Within PET-OMat-S (machine-learned potential), orthorhombic Fe4CoIr7 (Cmmm, orthorhombic) (remark: not the ground state) is found to have an aggregate shear-wave velocity VS of 2.747 km s⁻¹ and a Debye temperature derived from elastic moduli of 379.8 K.
Within PET-MAD-S 1.6 (machine-learned potential), trigonal KNaPH (P3m1, trigonal) is found to have a modulus of rigidity (Hill average) of 11.80 GPa, a Young's modulus E in the Hill approximation of 29.60 GPa, a C11 of 52.44 GPa, a C12 of 18.78 GPa, a C13 of 2.33 GPa and a C33 of 36.66 GPa.
monoclinic VH4O2ICl (Cm, monoclinic) was studied in MS-B86bl (remark: not the ground state; doubtful: it relaxed to a cell whose proportions differ from the given one's by over 8%), where its calculated energy band gap equals 2.0 eV.
the (100) tetragonal zircon bismuth vanadate surface (I4_1/amd, tetragonal) (7.3 Å thick film) was studied in HSE06, where its calculated energy band gap equals 4.5 eV.
Within rVV10, Bi substituting for Te (site 1 of 4) in PtSTe (Pm) (1 in 8) is found to have an average DOS within approximately ±0.4 eV of the Fermi level of 0.322 states/eV per atom.
the (010) monoclinic Cd4S3Se surface (C2/m, monoclinic) (5.8 Å thick film) was studied in LDA, where its average DOS within approximately ±0.2 eV of the Fermi level equals 0.413 states/eV per atom.
Within SCAN, the (11-20) rhombohedral Li4SrAs2 surface (R-3m, rhombohedral) (10.9 Å thick film) is found to have an E_vac − E_CBM of 2.7 eV.
Within LDA, the (010) orthorhombic SrNi2Ga2 surface (Fddd, orthorhombic) (7.8 Å thick film) is found to have a workfunction of 3.8 eV.
Neutral interstitial Ir in monoclinic Ca3Ir2Si4 (C2/m, monoclinic) (vs. pure elements, 27 atoms/cell) was studied in r2SCAN+SOC (remark: doubtful: it includes the strain energy of another functional's geometry), where its E_f equals 1.0 eV.
Within BEEF-vdW, a Zr substitutional on vanadium in 1T-vanadium diselenide (sublattice concentration 1/9) (remark: not the ground state; doubtful) is found to have an average DOS within approximately ±0.4 eV of the Fermi level of 0.679 states/eV per atom.
A P substitutional on S (next to 2 Ta and 1 W) in triclinic Ta3WS6Te2 (P1, triclinic) (sublattice concentration 1/24) was studied in PET-MAD-S 1.6 (machine-learned potential) (remark: doubtful: it includes the strain energy of another functional's geometry), where its substitutional energy equals 1.9 eV.
Within r2SCAN, trigonal LiSr3Ru2O9 (P-3, trigonal) is found to have an average DOS within approximately ±0.4 eV of the Fermi level of 0.577 states/eV per atom.
Within r2SCAN, monoclinic KFeAgF6 (C2, monoclinic) (remark: doubtful) is found to have a CBM effective mass of 7.84 m_0.
MgZnMo2O8 (P2) was studied in r2SCAN, where its energy of mixing ΔE_mix (reference states: ZnMoO4 and MgMoO4, both in space group P2/c) equals -0.466 meV/atom.
Within r2SCAN, tetragonal Pd10Pb2BiSb (I4/mmm, tetragonal) is found to have an average DOS within approximately ±0.4 eV of the Fermi level of 0.378 states/eV per atom and an energy of mixing ΔE_mix (reference states: Pd5PbSb and Pd5PbBi, both in space group P4/mmm) of 6.152 meV/atom.
cubic Ir2Si (Fm-3m, cubic) was studied in mBEEF (remark: doubtful: it includes the strain energy of another functional's geometry), where its formation energy per atom equals -0.4 eV per atom.
Na2Mn3Cl8 (R-3m) was studied in TASK, where its maximum site-projected spin moment equals 4.636 μB.
Within PBEsol+D3(BJ), a Ga substitutional on Cu (site 2 of 3) in η2-AlCu (Ga doping level: 20%) is found to have an average DOS within approximately ±0.4 eV of the Fermi level of 0.292 states/eV per atom.
A Ni substitutional on Cu in trigonal AuCu2InSn4 (P-3m1, trigonal) (sublattice concentration 1/8) was studied in HSE06, where its substitutional energy equals -0.6 eV.
Within PBEsol, a (10-10) film of La6GaSb2 (thickness ≈ 15 Å, indices referred to the ordered cell, Lu substituted for the outermost La) is found to have a workfunction of 3.1 eV.
orthorhombic NbW3 (Immm, orthorhombic) was studied in PBEsol, where its average DOS within approximately ±0.4 eV of the Fermi level equals 0.415 states/eV per atom, its modulus of rigidity (Hill average) equals 130.2 GPa, its Young's modulus E in the Hill approximation equals 339.4 GPa, its maximum phonon frequency at Γ (simulation cell) equals 262.3 cm⁻¹, its Poisson's ratio from the Hill-averaged bulk and shear moduli equals 0.303 and its aggregate compressional wave velocity VP equals 5.257 km s⁻¹.
A Cu substitutional on Ag in orthorhombic Ag2S3 (Fdd2, orthorhombic) (sublattice concentration 1/12) was studied in r2SCAN, where its average bond length at the dopant site (3 nearest neighbors) equals 2.231 Å and its change in cell volume per atom equals -6.094 %.
Within TASK, the (10-11) hexagonal lanthanum oxide surface (8.9 Å thick film) is found to have a valence band maximum below the vacuum level of 1.8 eV.
Within HSE06, the (100) surface of CrRh (Cmmm) (5.7 Å film) is found to have an average DOS within approximately ±0.2 eV of the Fermi level of 0.640 states/eV per atom.